First-principles data

Crystal; Case; Functional; Remark; ²⁵Mg isotropic hyperfine coupling constant [MHz]; Axial component b of the ²⁵Mg hyperfine tensor (A∥ = A_iso + 2b) [MHz]
MgO; pair made of a sodium atom occupying a magnesium lattice site and a lithium atom occupying a magnesium lattice site (Na_Mg–Li_Mg), charge 0, spin 1, about C2v symmetry, nucleus: Mg with 6 O at 2.07 to 2.15 Å, 2.15 Å from the atom with the most spin, mean of 4 alike; r2SCAN on HSE06 geometries; "HSE06, which gave the structure, may spread the hole too far; the isotropic part lacks core polarization"; 1.14; -0.06